Calculated properties

DFT (PBEsol) predicts that Hf1 Mg1 Pt2 Sr1 (space group I-4m2, #119) has a bulk modulus B_0 of 93 GPa.
DFT (PBEsol) predicts that SrIn2P2 (space group R-3m) has a bulk modulus B_0 of 56 GPa.
MACE-MPA-0 (machine-learned potential) gives Al2NP (space group Pmm2) a bulk modulus B_0 of 116 GPa.
PET-OMat-S (machine-learned potential) predicts that N4 Ta3 W1 (space group P-6m2, #187) has a bulk modulus B_0 of 343 GPa.
MACE-MPA-0 (machine-learned potential) gives As1 Cd1 Na1 (space group F-43m, #216) a bulk modulus B_0 of 43 GPa.
hybrid DFT (HSE06) predicts that CaRh3InGe (space group P-6m2) has a bulk modulus B_0 of 126 GPa.
DFT (PBEsol) gives Fe2 Mn2 Ni1 Pd1 (space group P2/m, #10) (remark: doubtful) a bulk modulus B_0 of 161 GPa.
DFT (PBEsol) gives Au3 Nb1 V2 (space group P4/mmm, #123) a bulk modulus B_0 of 200 GPa.